Computed values

We ran PBEsol at r2SCAN's lattice on P on Si's site next to interstitial H in beta-Si3N4 (P63/m) (charge 0, Cs symmetry, local vibrational mode: the 3rd highest of 3, mostly of atoms other than the defect's H, in a phonon gap) (remark: its lab check passed, but had no case like this) and found that its harm. freq. is 790 1/cm.